According to r2SCAN-D4//ωB97X-D3(BJ), ScCl$_{3}$ + BH$_{3}$ → ScHCl$_{2}$ + BH$_{2}$Cl (gas-phase ligand exchange) (remark: not checked against measurements) has a reaction enthalpy at 298 K of 126.0 kJ/mol.
According to ωB97M(2)//PBE0-D3(BJ), the gas-phase reaction MoO2(acac)2 → MoO2(acac) + acac (acac: acetylacetonate) (remark: not checked against measurements) has a reaction enthalpy at 298 K of 325.8 kJ/mol.
At the PW6B95-D3(BJ)//ωB97X-D3(BJ) level, WCl$_{6}$ + Al(C$_{2}$H$_{5}$)$_{3}$ → W(C$_{2}$H$_{5}$)Cl$_{5}$ + Al(C$_{2}$H$_{5}$)$_{2}$Cl (gas-phase ligand exchange) (remark: not checked against measurements) shows a reaction enthalpy at 298 K of -77.6 kJ/mol.
At the CCSD(T)//PBE0-D3(BJ) level, the gas-phase reaction SnH3(SiMe3) → SnH2 + SiHMe3 (remark: not checked against measurements) shows a reaction enthalpy at 298 K of 92.6 kJ/mol.
According to ωB97M-V//PBE0-D3(BJ), the gas-phase reaction SiH3(OCH2CF3) → SiH2 + CF3CH2OH (remark: not checked against measurements) has a reaction enthalpy at 298 K of 304.0 kJ/mol, a Gibbs energy of reaction at 298 K and 1 bar of 256 kJ/mol, a Gibbs energy of reaction at 500 K and 1 bar of 222 kJ/mol and a Gibbs energy of reaction at 700 K and 1 bar of 188 kJ/mol.
According to r2SCAN-D4//PBE0-D3(BJ), the gas-phase reaction B(OiPr)3 + H2S → B(OiPr)2(SH) + iPrOH (remark: not checked against measurements) has a reaction enthalpy at 298 K of 67.0 kJ/mol.
According to ωB97M-V//ωB97X-D3(BJ), the gas-phase reaction MoF6 + Si(CH3)(OSiH3)3 → Mo(CH3)F5 + SiF(OSiH3)3 (second reactant: a molecular model of a methyl; surface modeled: a low-k organosilicate) (remark: not checked against measurements) has a reaction enthalpy at 298 K of -25.3 kJ/mol, a Gibbs energy of reaction at 100 °C and 1 bar of -32.3 kJ/mol, a Gibbs energy of reaction at 200 °C and 1 bar of -33.9 kJ/mol, a Gibbs energy of reaction at 300 °C and 1 bar of -35.4 kJ/mol and a Gibbs energy of reaction at 400 °C and 1 bar of -36.9 kJ/mol.
At the PBE0-D3(BJ)//ωB97X-D3(BJ) level, the gas-phase abstraction reaction of YCl$_{3}$ with SiH$_{3}$ to give YCl$_{2}$ and SiH$_{3}$Cl (remark: the same calculation in ωB97M-V missed its lab check on transition metals' reaction enthalpies) shows a reaction enthalpy at 298 K of 58.6 kJ/mol.
According to PBE0-D3(BJ)//ωB97X-D3(BJ), the gas-phase protolysis Cu(iPr-amd) + HCl → CuCl + HiPr-amd (HiPr-amd: N,N'-diisopropylacetamidine, iPr-amd: N,N'-diisopropylacetamidinate) (remark: the same calculation in ωB97M-V missed its lab check on transition metals' reaction enthalpies) has a reaction enthalpy at 298 K of -70.5 kJ/mol.
At the r2SCAN-D4//PBE0-D3(BJ) level, the gas-phase reaction MoHCl3(thf)2 → MoCl2(thf)2 + HCl (thf: tetrahydrofuran) (remark: not checked against measurements) shows a reaction enthalpy at 298 K of 128.1 kJ/mol.
According to ωB97M(2)//PBE0-D3(BJ), the gas-phase reaction IrBr3 + H2 → IrHBr2 + HBr (remark: not checked against measurements; a ground state's spin is unsure) has a reaction enthalpy at 298 K of 1.4 kJ/mol.
According to ωB97M-V//ωB97X-D3(BJ), HfCl$_{4}$ + Al(CH$_{3}$)$_{3}$ → Hf(CH$_{3}$)Cl$_{3}$ + Al(CH$_{3}$)$_{2}$Cl (gas-phase ligand exchange) (remark: not checked against measurements) has a reaction enthalpy at 298 K of 10.5 kJ/mol, a Gibbs energy of reaction at 100 °C and 1 bar of 2.4 kJ/mol, a Gibbs energy of reaction at 200 °C and 1 bar of -0.1 kJ/mol, a Gibbs energy of reaction at 300 °C and 1 bar of -2.8 kJ/mol and a Gibbs energy of reaction at 400 °C and 1 bar of -5.5 kJ/mol.
According to ωB97M-V//ωB97X-D3(BJ), the gas-phase ligand exchange NbCl5 + SiH3N(CH3)2 → Nb(N(CH3)2)Cl4 + SiH3Cl (remark: not checked against measurements) has a reaction enthalpy at 298 K of -50.0 kJ/mol, a Gibbs energy of reaction at 100 °C and 1 bar of -50.1 kJ/mol, a Gibbs energy of reaction at 200 °C and 1 bar of -49.8 kJ/mol, a Gibbs energy of reaction at 300 °C and 1 bar of -49.6 kJ/mol and a Gibbs energy of reaction at 400 °C and 1 bar of -49.2 kJ/mol.
At the RPBE//PBE0-D3(BJ) level, the gas-phase reaction Ti(CH3CH(CH3)O)4 → Ti(CH3CH(CH3)O)3(CH3CHO) + CH3 (remark: not checked against measurements) shows a reaction enthalpy at 298 K of 284.7 kJ/mol.
According to r2SCAN-D4//PBE0-D3(BJ), the gas-phase reaction CH2CHCHCH2 → CH2CHCHCH + H (remark: not checked against measurements) has a reaction enthalpy at 298 K of 446.4 kJ/mol.
At the r2SCAN-D4//PBE0-D3(BJ) level, the gas-phase reaction GeMe3(NEt2) → GeMe3(NHEt) + C2H4 (remark: not checked against measurements) shows a reaction enthalpy at 298 K of 75.7 kJ/mol.
At the optB88-vdW//PBE0-D3(BJ) level, the gas-phase reaction CH3CHCCCH2 → CH2CCCCH2 + H2 (remark: not checked against measurements) shows a reaction enthalpy at 298 K of 130.3 kJ/mol.
At the r2SCAN-D4//PBE0-D3(BJ) level, the gas-phase reaction Al(CH3CH(CH2)CH3)3 → Al(CH3CH(CH2)CH3) + CH3CH(CH3)CH2CH2CH(CH3)CH3 (remark: not checked against measurements) shows a reaction enthalpy at 298 K of 157.4 kJ/mol.
According to ωB97M(2)//PBE0-D3(BJ), the gas-phase reaction Al(acac)(CH3)2 → Al(acac)(CH3) + CH3 (acac: acetylacetonate) (remark: not checked against measurements) has a reaction enthalpy at 298 K of 336.6 kJ/mol.
At the PBE0-D3(BJ) level, the gas-phase reaction NbH(NMe2)4 → Nb(NMe2)3 + HNMe2 (remark: not checked against measurements) shows a reaction enthalpy at 298 K of 157.7 kJ/mol and a reaction entropy at 298 K and 1 bar of 195 J/(mol K).
At the ωB97M-V//ωB97X-D3(BJ) level, the gas-phase protolysis CuCl + HN(CH3)2 → Cu(N(CH3)2) + HCl (remark: this method missed its lab check on transition metals' reaction enthalpies) shows a reaction enthalpy at 298 K of 152.0 kJ/mol, a Gibbs energy of reaction at 100 °C and 1 bar of 153.9 kJ/mol, a Gibbs energy of reaction at 200 °C and 1 bar of 154.1 kJ/mol, a Gibbs energy of reaction at 300 °C and 1 bar of 154.2 kJ/mol and a Gibbs energy of reaction at 400 °C and 1 bar of 154.2 kJ/mol.
At the PBE0-D3(BJ) level, the gas-phase reaction GeH3(CF3) → GeH2 + CHF3 (remark: not checked against measurements) shows a reaction enthalpy at 298 K of 122.9 kJ/mol and a reaction entropy at 298 K and 1 bar of 154 J/(mol K).
At the CCSD(T)//ωB97X-D3(BJ) level, the protolytic elimination of HF from NbF$_{5}$ + HCOOH to form Nb(HCOO)F$_{4}$ in the gas phase (remark: the same calculation in ωB97M-V missed its lab check on transition metals' reaction enthalpies) shows a reaction enthalpy at 298 K of -4.2 kJ/mol.
According to CCSD(T)//PBE0-D3(BJ), the gas-phase reaction Cu(NEtMe) → Cu(NHMe) + C2H4 (remark: not checked against measurements) has a reaction enthalpy at 298 K of 83.4 kJ/mol.
According to r2SCAN-D4//ωB97X-D3(BJ), the gas-phase oxidative addition Ir(EtCp) + H2 → IrH2(EtCp) (remark: the same calculation in ωB97M-V missed its lab check on transition metals' reaction enthalpies; strong spin-orbit coupling is left out) has a reaction enthalpy at 298 K of -261.9 kJ/mol.
According to ωB97M-V//ωB97X-D3(BJ), the gas-phase abstraction Ir(acac)(CO)2 + Cl → Ir(CH3C(O)CHC(CH2)O)(CO)2 + HCl (acac: acetylacetonate) (remark: this method missed its lab check on transition metals' reaction enthalpies) has a reaction enthalpy at 298 K of -36.2 kJ/mol, a Gibbs energy of reaction at 100 °C and 1 bar of -45.4 kJ/mol, a Gibbs energy of reaction at 200 °C and 1 bar of -48.3 kJ/mol, a Gibbs energy of reaction at 300 °C and 1 bar of -51.3 kJ/mol and a Gibbs energy of reaction at 400 °C and 1 bar of -54.4 kJ/mol.
At the rev-vdW-DF2//PBE0-D3(BJ) level, the gas-phase reaction Al(iPr-amd)(C2H5)2 → AlH(iPr-amd)(C2H5) + C2H4 (iPr-amd: N,N'-diisopropylacetamidinate) (remark: the same calculation in ωB97M-V missed its lab check) shows a reaction enthalpy at 298 K of 114.5 kJ/mol.
According to RPBE//PBE0-D3(BJ), the gas-phase reaction RuOF4 → RuF4 + O (remark: not checked against measurements) has a reaction enthalpy at 298 K of 395.9 kJ/mol.
At the ωB97M-V//ωB97X-D3(BJ) level, the gas-phase ligand-exchange route leading from WO$_{2}$Cl$_{2}$ + SiH$_{3}$N(CH$_{3}$)$_{2}$ to WO$_{2}$(N(CH$_{3}$)$_{2}$)Cl + SiH$_{3}$Cl (remark: not checked against measurements) shows a reaction enthalpy at 298 K of -32.6 kJ/mol, a Gibbs energy of reaction at 100 °C and 1 bar of -28.3 kJ/mol, a Gibbs energy of reaction at 200 °C and 1 bar of -26.9 kJ/mol, a Gibbs energy of reaction at 300 °C and 1 bar of -25.4 kJ/mol and a Gibbs energy of reaction at 400 °C and 1 bar of -23.9 kJ/mol.
According to CCSD(T)//ωB97X-D3(BJ), WOCl$_{4}$ + SiH(CH$_{3}$)$_{3}$ → WH(O)Cl$_{3}$ + SiCl(CH$_{3}$)$_{3}$ (gas-phase ligand exchange) (remark: not checked against measurements) has a reaction enthalpy at 298 K of -37.1 kJ/mol.
According to ωB97M-V//ωB97X-D3(BJ), the gas-phase reaction Ru(tmm)(CO)2 + Si(OH)(NH2)3 → RuH(OSi(NH2)3)(tmm)(CO)2 (second reactant: a molecular model of a silanol on nitride; surface modeled: silicon nitride; tmm: trimethylenemethane) (remark: not checked against measurements; the pair has a much lower bound form, so the molecule may stay on the site instead; the new group bends back onto the metal, which a surface may not allow; a species has a lower, rearranged form; a species is a high-lying triplet, not what would really form) has a reaction enthalpy at 298 K of 104.0 kJ/mol, a Gibbs energy of reaction at 100 °C and 1 bar of 166.5 kJ/mol, a Gibbs energy of reaction at 200 °C and 1 bar of 184.5 kJ/mol, a Gibbs energy of reaction at 300 °C and 1 bar of 202.4 kJ/mol and a Gibbs energy of reaction at 400 °C and 1 bar of 220.2 kJ/mol.
At the r2SCAN-D4//ωB97X-D3(BJ) level, Al(CH$_{3}$)$_{2}$Cl + SiH$_{4}$ → Al(SiH$_{3}$)(CH$_{3}$)Cl + CH$_{4}$ (silylation, gas phase) (remark: not checked against measurements) shows a reaction enthalpy at 298 K of -2.1 kJ/mol.